DFT results

With HSE06+D3, we obtain for TeCl3 (Cm) a theoretical band gap of 3.6 eV. With HSE, we obtain for Li3H2F (P-3m1) a theoretical band gap of 5.5 eV. Calculations on In2Ni3W (P4/mmm) (at the lattice parameters of WNi3Mg2) with TPSS yield a theoretical band gap of 0.0 eV. With B3LYP, we obtain for Ge3SeTe2 (C2/c) a theoretical band gap of 0.9 eV. With QSGW, we obtain for GaIn2F5 (I4mm) (uniaxial strain ∥ [110]: +2%) a theoretical band gap of 5.6 eV. Calculations on LaInGaAl2 (Cmcm) with rev-vdW-DF2 yield a theoretical band gap of 0.0 eV. Calculations on B3PAsSb (P3m1) (P = 8 GPa) with HSE yield a theoretical band gap of 1.0 eV. Calculations on AlIn2P2As (I-4m2) (biaxial ε∥ = -1.6%, (001) plane) with HSE yield a theoretical band gap of 1.8 eV.